{"compound": "otherwise adsorbate-free GaN(10-10) slab with an applied in-plane strain of +3.0%", "system": "reaction CH3* + H* → CH4(g) (recombinative desorption) at two bonded surface atoms (Ga-CH3 and N-H), surface supercell of 1.40 nm²", "method": "r²SCAN+rVV10", "remark": "not checked against measurements", "reaction energy (to the separated products) [eV]": 1.60, "reaction energy (to the adsorbed products, before desorption) [eV]": 1.35, "desorption energy of the gaseous product [eV]": 0.25}
{"compound": "aqueous-phase H2O2 oxidation of the Si-Si bond in a Si(SiH3)(SnH3)(OH)-SiH3 cluster representing SiGeSn", "system": "3 extra explicit waters, c(etchant) = 1 mol/L, oxidation in one step", "method": "ωB97M-V/SMD//B3LYP-D4", "remark": "this method missed its lab check; a lower path may exist; probably too high, as this functional overestimates saddles with a long O-O bond", "gas-phase electronic part of the Gibbs energy barrier at 25 °C [kJ/mol]": 18.0, "continuum solvation part of the Gibbs energy barrier at 25 °C [kJ/mol]": 56.5, "zero-point part of the Gibbs energy barrier at 25 °C [kJ/mol]": 5.4, "thermal enthalpy part of the Gibbs energy barrier at 25 °C [kJ/mol]": -4.0, "entropic (-TΔS) part of the Gibbs energy barrier at 25 °C [kJ/mol]": 64.1}
{"compound": "the gas-phase silylation Rh(C2H4)2(acac) + SiH4 → Rh(C2H4)2(SiH3) + Hacac", "system": "Hacac: acetylacetone (enol), acac: acetylacetonate", "method": "ωB97M-V//ωB97X-D3(BJ)", "remark": "not checked against measurements", "transition-state enthalpy at 298 K (relative to the separated reactants, singlet path, step 1 of 2) [kJ/mol]": 24.1}
{"compound": "β-Si3N4(0001) with NH2 and NH coverages of 6.0 and 6.0 nm⁻²", "system": "band of the N-H stretch of hydrogen-bonded NH bonded to two Si (2 modes per cell) at the reacting site after the step N-H* + SiMe2(NMe2)2 → N-SiMe(NMe2)2* + CH4, simulation cell of 1.5 nm²", "method": "r²SCAN+rVV10", "remark": "the product may have lower forms", "mean length of the stretching bonds [Å]": 1.024, "Cartesian force constant between the bond's two atoms (along the bond) [eV/Å²]": 36.7, "hydrogen-bond length from H to N [Å]": 2.07}
{"compound": "a shorted capacitor of wurtzite GaN (0001) between Co(0001) electrodes", "system": "8 cation planes thick, hcp Co strained to fit the film, abrupt single-domain model, planes counted from the interface that the polarization points away from", "method": "r²SCAN+rVV10", "remark": "not checked against measurements; an electrode reconstructed", "mean cation Bader charge in cation plane 7 [e]": 1.61, "mean cation Bader charge in cation plane 8 [e]": 1.29}
{"compound": "wurtzite-type AlN with magnesium substituted on 8.33% and tantalum on 4.17% of the cation sites", "system": "cell and ions relaxed to zero stress, single Al42Mg4Ta2N48 SQS cell", "method": "r²SCAN+rVV10", "density [g/cm³]": 3.668, "effective polar phonon frequency (perpendicular to c) [cm-1]": 656, "effective polar phonon frequency (along c) [cm-1]": 591}
{"compound": "MgO", "space_group": "Fm-3m", "system": "under uniaxial tension along [100], all other stress components relaxed", "method": "HSE06 on r²SCAN geometries", "remark": "past the first instability in r2SCAN; on a coarse k-mesh that may miss the band edges", "band gap (at r2SCAN's highest stress) [eV]": 5.25}
{"compound": "monoclinic P21/c Hf0.5Zr0.5O2 with 3.12% cation-site Mg doping and 1.56% of O sites vacant for charge compensation", "system": "epitaxially strained to the (111) plane of the polar phase at -1% biaxial strain, in its own lowest-energy orientation, single Zr16Hf15MgO63 SQS", "method": "r²SCAN+rVV10", "remark": "the monoclinic phase is strongly distorted", "mean Born effective charge of Mg [e]": 2.27, "mean Born effective charge of Hf [e]": 5.19, "mean Born effective charge of Zr [e]": 5.27, "mean Born effective charge of O [e]": -2.61}